Calculated properties

monoclinic Al₂PCl₂Br (P2/m), [001], [010] shear strain component = +1.5%
functional: PBE+D3(BJ)
remark: doubtful: the cell may not be fully relaxed
stress in shear: 0.132 GPa

orthorhombic W₂TiVO₈ (Pmmm), [010], [001] shear strain component = +3.6%
functional: PBE
remark: doubtful
stress in shear: 1.894 GPa

orthorhombic Rh₂Co₄CuAl₇ (Amm2), [100], [010] shear strain component = +5.4%
functional: PBEsol
remark: doubtful
stress in shear: 7.288 GPa

monoclinic K₂Ge₂Se₅ (P2₁/m), [001], [010] shear strain component = +2.25%
functional: PBE
stress in shear: 0.050 GPa

monoclinic Ge₃Si₂C (Cm), [001], [010] shear strain component = +1.5%
functional: GFN1-xTB (tight binding)
stress in shear: 0.361 GPa

tetragonal Sr₃HfTi₂O₉ (P4/mmm), [100], [001] shear strain component = +6.75%
functional: PBE
stress in shear: 6.496 GPa

Mg2GeZnS4 (P4mm), +1.5% shear strain between [100] and [001]
functional: LDA
stress in shear: 0.721 GPa

tetragonal CaCu₂O₂ (I4₁/amd), [110], [001] shear strain component = +1.5%
functional: PBE
remark: doubtful
stress in shear: 0.213 GPa

monoclinic HfTiN₂O (Cm), [100], [010] shear strain component = +3.38%
functional: PBEsol
stress in shear: 3.784 GPa

tetragonal BST50 (I4mm), [001], [100] shear strain component = +1.5%
functional: PBE
stress in shear: 0.878 GPa

orthorhombic Ta₂WMoAl₁₂ (Pmmm), [001], [010] shear strain component = +4.5%
functional: EAM (force field)
stress in shear: 1.628 GPa

orthorhombic PtNiCu₂Al₄ (Pmm2), [001], [010] shear strain component = +2.25%
functional: PBE
remark: doubtful
stress in shear: 0.483 GPa